First-principles data

Ti3NbAl2 (space group P-3m1)
functional: PET-MAD-S 1.6 (machine-learned potential)
lowest optical phonon at the zone centre (negative if imaginary): 140.5 cm⁻¹